Formula, Space group, Case, Method, Remark, Result
Ba₂PtSi, R3m, "(112̄0)-oriented surface, film thickness 6.5 Å", HSE, doubtful: it includes the strain energy of another functional's geometry, surface energy σ 0.53 J/m2
Mn₂GeS₄, I4₁/amd, "arsenic-for-sulfur substitution, 1 out of 16", GGA-PBEsol, -, average DOS within approximately ±0.4 eV of the Fermi level 0.656 states/eV per atom; spin polarization ratio near the Fermi energy -42.87 %; net spin magnetization integrated over the cell 15.11 μ_B; maximum local spin moment 2.016 μ_B
BaAuSn₃, I4mm, "(100)-oriented surface, film thickness 10.0 Å", PET-MAD-S 1.6 (machine-learned potential), -, surface energy σ 0.51 J/m2
NaAgF₂, C2/m, -, GGA-PBEsol, -, volume 15.1 Å3/atom
Fr₂PdH₆, Fm3̄m, "(110)-oriented surface, film thickness 6.4 Å", r²SCAN, -, surface energy σ 0.16 J/m2
WMoPd4, P4/mmm, "(110) surface, 7.7 Å film", HSE, doubtful: it includes the strain energy of another functional's geometry, surface energy σ 2.08 J/m2
CaLa₂As₂, P4/mbm, "(100)-oriented surface, film thickness 12.0 Å", r²SCAN+D3(BJ), -, work function Φ 3.13 eV
MgLaNi2Si2, P-3m1, "neutral Si vacancy, 24-atom cell, from the pure elements", GGA-PBEsol, -, defect formation enthalpy ΔH_f 2.21 eV
Sr₂CdSb₂, Cmc2₁, -, r²SCAN, -, theoretical bandgap 1.02 eV
fluorite-type AuIn₂, -, "chromium-for-gold substitution, 1 out of 8", MS1, doubtful: it includes the strain energy of another functional's geometry, ΔE_sub 1.87 eV
Y6GeP2Se3, P-1, "neutral Se vacancy (site 1 of 2), 36-atom cell", r²SCAN+rVV10, -, average DOS within approximately ±0.4 eV of the Fermi level 0.295 states/eV per atom
Sc₄TiAs₅, I4/m, "neutral vacancy on the scandium sublattice, 40-atom host supercell", N12, -, average DOS within approximately ±0.4 eV of the Fermi level 0.298 states/eV per atom
Nb₇Ru, I4/mmm, "(100)-oriented surface, film thickness 9.1 Å", r²SCAN, -, average DOS within approximately ±0.2 eV of the Fermi level 0.942 states/eV per atom
Co2Pt3Ni, P-3m1, -, EAM (force field), -, K_0 223 GPa
TiMnRuAl, F4̄3m, "(110)-oriented surface, film thickness 4.2 Å", WC, doubtful, average DOS within approximately ±0.2 eV of the Fermi level 0.727 states/eV per atom; spin polarization ratio near the Fermi energy -35.03 %; maximum local spin moment 2.909 μ_B
HfTiSi, -, "(101) film, about 10 Å thick (on the ordered crystal's own axes), with Zr for the outermost Ti", GGA-PBEsol, -, work function Φ 3.24 eV